First-principles data

Co3NRh [Pm-3m] by PBEsol → calculated band gap 0.00 eV
HfSSe [P63mc], +1.5% axial strain in the [1-100] direction by QSGW → calculated band gap 1.83 eV
YScO3 [Pmn21] by LDA → calculated band gap 2.03 eV [lab value: YScO3 (amorphous): band gap 6.0 eV (film)]
MgS2O7 (magnesium pyrosulfate) [P-1] by HSE06 → calculated band gap 7.76 eV
Hf4AlC3 [P63/mmc], on the lattice of Hf4InC3 by HSE06 → calculated band gap 0.00 eV
TaN (tantalum nitride) [P63/mmc], pressurized to 1.5 GPa by LDA (VWN) → calculated band gap 0.00 eV [lab value: TaN (ε, hexagonal, P-62m) at ambient pressure: band gap 0 eV (a metal, no gap)]
NaRhSe2 [R-3m] by rSCAN → calculated band gap 0.85 eV
Au2Co7 [P-31m] by LDA → calculated band gap 0.00 eV
Ga5Mn2Ti [I4/mmm] by PBEsol+DMFT → calculated band gap 0.00 eV
Rh5Co [P4/mmm] by rMS-RPBEl → calculated band gap 0.00 eV
PtZn [Pmmn] by HISS → calculated band gap 0.00 eV
Na2ZnSnSe4 [I-42m], at 4 GPa by GW (G₀W₀@r²SCAN) → calculated band gap 2.74 eV
rhombohedral sulfur, biaxially strained by +1.5% in the (0001) plane by HSE06+D3 → calculated band gap 3.37 eV [lab value: unstrained S (native sulfur, Fddd): band gap 2.6 eV (approximate)]
Cs2ScSe4Y [P-3m1], biaxially strained by +1.2% in the (11-20) plane by HSE06 → calculated band gap 2.46 eV
AgAl6CoRu2 [Amm2], pressurized to 15 GPa by r²SCAN → calculated band gap 0.00 eV
K2Se5 (potassium pentaselenide) [C2/m], pressurized to 4 GPa by PBEsol (remark: doubtful: the gap is so narrow that the bands may be crossed or inverted) → calculated band gap 0.13 eV
Pd3Rh2 [R-3m], pressurized to 6 GPa by WC → calculated band gap 0.00 eV
Ba2CoO2S2Zn [P3m1], at the lattice parameters of Sr2CoZnO2S2 by TPSS → calculated band gap 0.81 eV
SnMo3SSe7 [Pm], on the lattice of VMo3SSe7 by LDA → calculated band gap 0.00 eV
Al4InN12Sc6Y [Cm] by GW (G₀W₀@r²SCAN) → calculated band gap 3.34 eV
Al5P4Sb [R3m] by r²SCAN+D3(BJ) → calculated band gap 0.24 eV
Al3As6Ga4InSb2 [Cm] by r²SCAN → calculated band gap 0.60 eV
MgScAlTe4 [I-4], -1% uniaxial strain along [110] by GLLB-SC → calculated band gap 2.58 eV
GdVO4 [I41/amd] by HSE06 → calculated band gap 4.44 eV